First-principles data

bixbyite In2O3 in Ia-3, C_{O} defect, net charge -1, 1 unpaired e⁻, 1E20 defects/cc, free-carrier scattering omitted | r2SCAN + T-matrix and Boltzmann transport (remark: this method missed its lab check on dopants that give free carriers; the defect's scattering is probably a little low; leaves out scattering by the defect's spin or reorientation; the change in the bonds probably reaches beyond the atoms calculated) | lattice contribution to thermal conductivity at room temperature including boundary scattering with Lb = 20 nm 3.56 W/m·K | lattice contribution to thermal conductivity at room temperature including boundary scattering with Lb = 100 nm 5.80 W/m·K | lattice contribution to thermal conductivity at room temperature including boundary scattering with Lb = 1000 nm 9.64 W/m·K
a Si dangling bond (backed by three O) near the interface of SiO2 on Si(111), 4.8 Å into the amorphous SiO2 from interface 2 | TASK (remark: one site in one model; one charge is only metastable; the same calculation in HSE06 missed its lab check) | defect level (+1/0) above EV of silicon -0.33 eV | defect level (0/-1) above EV of silicon 2.00 eV
zinc-blende Al0.67Sc0.33N co-doped with 8.33% Ca on the cation sublattice and 8.33% O on the anion sublattice, 0 GPa, Al28Sc16Ca4N44O4 quasirandom supercell, single configuration | r2SCAN+rVV10 | effective CN of N 3.7 | average length of bonds to N 1.963 angstrom | effective CN of O 3.3 | average length of bonds to O 1.976 angstrom
adsorbed CH3CC(O)CCHCHC on Ir(111) | optB88-vdW//rev-vdW-DF2 (remark: the same calculation in rev-vdW-DF2 missed its lab check) | formation energy referenced to gas-phase CH4, H2O and H2 7.25 eV
hydroxylated monoclinic ZrO2(-111) with 4.5 bridging OH nm⁻², reaction O-H* + RuO4 → O-RuO3(OH)*, 1.33 nm² supercell | HSE06-D3(BJ)//r2SCAN+rVV10 (remark: r2SCAN+rVV10 missed its lab check on barriers; includes a rearrangement of the surface) | transition-state energy relative to the adsorbed state 1.10 eV
InGaZnO4 quenched into the amorphous state at 3 K ps⁻¹, O atom (bonded to 1 In, 1 Ga and 1 Zn; 3.13 Å from the defect) at interstitial H (charge -1; as a hydroxyl; nearest metals Zn at 2.4 Å, Ga at 2.5 Å, In at 2.6 Å, In at 2.7 Å and Zn at 3.0 Å) | HSE06 on r2SCAN geometries (remark: such values missed their lab check; a learned potential made the glass; it may ionize in a larger cell; metals trap two of the electrons, and in HSE06 such forms are almost never as stable as charge +1; includes a lasting rearrangement of the glass) | C_Q(¹⁷O) 4.54 MHz
m-HfO2, Al_{Hf}–H_{i} center, charge -2, atom: Al with 6 O at 1.84 to 2.23 Å, part of the defect | PBEsol ΔSCF on r2SCAN geometries (remark: such values missed their lab check, which had only other elements) | Al 2p core-level binding energy shift relative to substitutional Al on the Hf site in charge state -1 -0.39 eV
gaseous MoBr4, name: molybdenum tetrabromide | ωB97M-V without VV10//ωB97X-D3(BJ) (remark: not checked against measurements) | average static electronic dipole polarizability 20.2 Å^3